Computed values

Formula  Case  Theory  Remark  Log10 of the rate constant in cm³ molecule⁻¹ s⁻¹ (100 °C, high-pressure limit)  Log10 of the rate constant in cm³ molecule⁻¹ s⁻¹ (200 °C, high-pressure limit)  Log10 of the rate constant in cm³ molecule⁻¹ s⁻¹ (300 °C, high-pressure limit)  Log10 of the rate constant in cm³ molecule⁻¹ s⁻¹ (400 °C, high-pressure limit)
protolysis reaction Zn(C2H5)2(g) + CH3CH(CH3)OH(g) → Zn(CH3CH(CH3)O)(C2H5)(g) + C2H6(g)  -  transition-state theory with Eckart tunneling on ωB97M-V//ωB97X-D3(BJ)  this method missed its lab check on rates  -23.5  -22.0  -21.0  -20.2
protolysis reaction WF6(g) + HN(CH3)2(g) → W(N(CH3)2)F5(g) + HF(g)  -  transition-state theory with Eckart tunneling on PW6B95-D3(BJ)//ωB97X-D3(BJ)  the same calculation in ωB97M-V missed its lab check on rates  -26.4  -23.9  -22.2  -21.0
the gas-phase ligand exchange MoCl4 + SiH(CH3)3 → MoHCl3 + SiCl(CH3)3  -  transition-state theory with Eckart tunneling on r2SCAN-D4//ωB97X-D3(BJ)  not checked against measurements  -24.7  -22.6  -21.3  -20.3
the gas-phase ligand exchange Ga(CH3)3 + SiH2Cl2 → GaH(CH3)2 + SiHCl2CH3  -  transition-state theory with Eckart tunneling on PBE0-D3(BJ)//ωB97X-D3(BJ)  not checked against measurements  -25.7  -23.5  -22.0  -20.9
the gas-phase abstraction Ru(EtCp)2 + OH → Ru(cyclo[C(CH2CH2)CHCHCHCH])(EtCp) + H2O  -  transition-state theory with Eckart tunneling on PBE0-D3(BJ)//ωB97X-D3(BJ)  not checked against measurements  -11.0  -11.4  -11.7  -11.9
gas-phase silylation Rh(cod)Cp + SiH4 → Rh(SiH3)(cod) + CpH  cod: 1,5-cyclooctadiene  transition-state theory with Eckart tunneling on PW6B95-D3(BJ)//ωB97X-D3(BJ)  not checked against measurements; one step's saddle wasn't found in DFT  -32.6  -28.4  -25.7  -23.7
the gas-phase protolysis TaI5 + N2H4 → Ta(NH2NH)I4 + HI  -  transition-state theory with Eckart tunneling on ωB97M-V//ωB97X-D3(BJ)  this method missed its lab check on rates; overstated, as the saddle lies below the reactants  -9.9  -11.0  -11.8  -12.3
addition RuO4(g) + H2(g) → RuO2(OH)2(g)  -  transition-state theory with Eckart tunneling on r2SCAN-D4//ωB97X-D3(BJ)  not checked against measurements; may be far slower at low pressure  -18.8  -17.3  -16.3  -15.6
gas-phase reaction RhCl3 + N2H4 → Rh(NH2NH)Cl2 + HCl  -  transition-state theory with Eckart tunneling on PBE0-D3(BJ)//ωB97X-D3(BJ)  the same calculation in ωB97M-V missed its lab check on rates; in ωB97M-V at 300 °C it's limited by collisions, so only an upper bound; a ground state's spin is unsure; overstated, as the saddle lies below the reactants  -9.4  -9.3  -9.3  -9.2
gas-phase silyl group transfer between Pt(CH3)2(CO)2 and SiH4 producing Pt(SiH3)(CH3)(CO)2 and CH4  -  transition-state theory with Eckart tunneling on ωB97M-V//ωB97X-D3(BJ)  not checked against measurements  -27.0  -24.1  -22.3  -20.9
ligand redistribution Rh(CH2CHCH2)(CO)2(g) + Si2H6(g) → RhH(CO)2(g) + CH2CHCH2SiH2SiH3(g)  -  transition-state theory with Eckart tunneling on PW6B95-D3(BJ)//ωB97X-D3(BJ)  not checked against measurements; a lower saddle may exist  -23.4  -21.2  -20.1  -19.4
ligand redistribution MoCl4(g) + SiH2Cl2(g) → MoHCl3(g) + SiHCl3(g)  -  transition-state theory with Eckart tunneling on PBE0-D3(BJ)//ωB97X-D3(BJ) (ωB97X-V for some structures)  not checked against measurements  -26.1  -23.7  -22.1  -21.0
the gas-phase ligand exchange BCl3 + AlH(CH3)2 → BHCl2 + Al(CH3)2Cl  -  transition-state theory with Eckart tunneling on PW6B95-D3(BJ)//ωB97X-D3(BJ)  not checked against measurements; in ωB97M-V at 300 °C it's limited by collisions, so only an upper bound; overstated, as the saddle lies below the reactants  -9.5  -9.4  -9.4  -9.3
ligand redistribution HfF4(g) + SiH2Cl2(g) → HfClF3(g) + SiH2ClF(g)  -  transition-state theory with Eckart tunneling on PW6B95-D3(BJ)//ωB97X-D3(BJ)  not checked against measurements  -18.1  -17.3  -16.7  -16.3
gas-phase reaction between ZnCl2 and atomic H yielding ZnCl and HCl by abstraction  -  transition-state theory with Eckart tunneling on PW6B95-D3(BJ)//ωB97X-D3(BJ)  -  -12.7  -12.0  -11.6  -11.3
ligand redistribution SiCl(CH3)3(g) + BH3(g) → SiH(CH3)3(g) + BH2Cl(g)  -  transition-state theory with Eckart tunneling on r2SCAN-D4//ωB97X-D3(BJ)  not checked against measurements  -19.1  -17.9  -17.1  -16.5
ligand redistribution MoF6(g) + AlI3(g) → MoF5I(g) + AlFI2(g)  -  transition-state theory with Eckart tunneling on PBE0-D3(BJ)//ωB97X-D3(BJ) (ωB97X-V for some structures)  not checked against measurements; overstated, as the saddle lies below the reactants  -13.7  -13.9  -14.0  -14.1
the gas-phase ligand exchange Ru(Me-amd)2(CO)2 + Al(CH3)3 → Ru(Me-amd)(CH3)(CO)2 + Al(Me-amd)(CH3)2  Me-amd: N,N'-dimethylacetamidinate  transition-state theory with Eckart tunneling on PBE0-D3(BJ)//ωB97X-D3(BJ)  not checked against measurements; overstated, as the saddle lies below the reactants  -15.5  -15.8  -15.9  -15.9
the gas-phase ligand exchange ReCl5 + Si2H6 → ReHCl4 + SiH3SiH2Cl  -  transition-state theory with Eckart tunneling on ωB97M-V//ωB97X-D3(BJ)  not checked against measurements; strong spin-orbit coupling is left out  -20.1  -18.9  -18.1  -17.5
gas-phase reaction SiH2I2 + CH3OH → SiHI2OCH3 + H2  -  transition-state theory with Eckart tunneling on PW6B95-D3(BJ)//ωB97X-D3(BJ)  the same calculation in ωB97M-V missed its lab check on rates  -29.9  -26.7  -24.6  -23.0
gas-phase abstraction Rh(Me-amd)(CO)2 + OH → Rh(CH3NC(CH2)NCH3)(CO)2 + H2O  Me-amd: N,N'-dimethylacetamidinate  transition-state theory with Eckart tunneling on PW6B95-D3(BJ)//ωB97X-D3(BJ)  not checked against measurements; overstated, as the saddle lies below the reactants  -11.9  -12.5  -12.8  -13.0
the gas-phase oxidative addition Co(CO)3 + NH3 → CoH(NH2)(CO)3  -  transition-state theory with Eckart tunneling on ωB97M-V//ωB97X-D3(BJ)  this method missed its lab check on rates; may be far slower at low pressure  -25.9  -23.1  -21.2  -19.9
gas-phase silyl group transfer between Rh(CH2CHCH2)3 and SiHCl3 producing Rh(CH2CHCH2)2(SiCl3) and CH3CHCH2  -  transition-state theory with Eckart tunneling on PW6B95-D3(BJ)//ωB97X-D3(BJ)  not checked against measurements  -19.4  -18.6  -18.0  -17.6
the gas-phase reaction HfCpCl3 + Si(NH2)4 → Hf(NH2)CpCl2 + SiCl(NH2)3  second reactant: a molecular model of an amino group; surface modeled: silicon nitride  transition-state theory with Eckart tunneling on ωB97M-V//ωB97X-D3(BJ)  not checked against measurements; the pair has a much lower bound form, so the molecule may stay on the site instead; another of the model's groups binds in the highest saddle, which may lie too low; overstated, as the saddle lies below the reactants  -14.8  -14.8  -15.2  -15.4
the gas-phase addition MoOCl4 + HCl → Mo(OH)Cl5  -  transition-state theory with Eckart tunneling on CCSD(T)//ωB97X-D3(BJ)  not checked against measurements; may be far slower at low pressure; its basis overbinds saddles with such heavy atoms, so the barrier is probably too low  -29.9  -26.4  -24.1  -22.4
gas-phase reaction between SiHCl3 and CH3 yielding SiHCl2 and CH3Cl by abstraction  -  transition-state theory with Eckart tunneling on PBE0-D3(BJ)//ωB97X-D3(BJ)  -  -28.5  -25.1  -22.8  -21.2
gas-phase reaction MoF6 + cyclo[NHSiH2NHSiH2] → Mo(cyclo[NSiH2NHSiH2])F5 + HF  second reactant: a molecular model of a silazane ring of two Si; surface modeled: silicon nitride  transition-state theory with Eckart tunneling on PW6B95-D3(BJ)//ωB97X-D3(BJ)  not checked against measurements; a structure keeps a stray imaginary mode  -23.1  -21.3  -20.1  -19.3
gas-phase reaction SiHCl3 + HN(CH3)2 → SiHCl2N(CH3)2 + HCl  -  transition-state theory with Eckart tunneling on ωB97M-V//ωB97X-D3(BJ)  this method missed its lab check on rates  -17.3  -16.7  -16.4  -16.1
addition MoOF4(g) + H2(g) → MoH(OH)F4(g)  -  transition-state theory with Eckart tunneling on CCSD(T)//ωB97X-D3(BJ)  not checked against measurements; may be far slower at low pressure; its basis overbinds saddles with such heavy atoms, so the barrier is probably too low  -43.9  -37.3  -32.8  -29.7
the gas-phase ligand exchange MoO2Br2 + SiH2Cl2 → MoH(O)2Br + SiHBrCl2  -  transition-state theory with Eckart tunneling on PW6B95-D3(BJ)//ωB97X-D3(BJ)  not checked against measurements  -29.4  -26.4  -24.4  -23.0
gas-phase abstraction Pt(MeCp)(CH3)3 + H → Pt(MeCp)(CH2)(CH3)2 + H2  -  transition-state theory with Eckart tunneling on PW6B95-D3(BJ)//ωB97X-D3(BJ)  not checked against measurements  -13.9  -13.4  -13.0  -12.6
gas-phase addition reaction Ir[MeC(NMe)2](CO)2 + SiH4 → IrH[MeC(NMe)2](SiH3)(CO)2  Me-amd: N,N'-dimethylacetamidinate  transition-state theory with Eckart tunneling on ωB97M-V//ωB97X-D3(BJ)  this method missed its lab check on rates; may be far slower at low pressure  -20.5  -19.1  -18.1  -17.4